[hybrid DFT (HSE06)] wurtzite ZnO [P63mc], F on O's site next to a vacancy of Zn, charge +1, spin 1, about Cs symmetry, nucleus: Zn with 4 O at 1.94 to 2.01 Å, 2.01 Å from the atom with the most spin, mean of 2 alike, the higher in isotropic coupling's size of 2 such: quadrupole coupling eQVzz/h of ⁶⁷Zn = 17.2 MHz, field-gradient asymmetry η = 0.31, net spin on the atom (in its Voronoi cell) = 0.005 electrons, net s spin on the atom (in its PAW sphere) = -0.005 electrons, net p spin on the atom (in its PAW sphere) = -0.006 electrons, net d spin on the atom (in its PAW sphere) = 0.017 electrons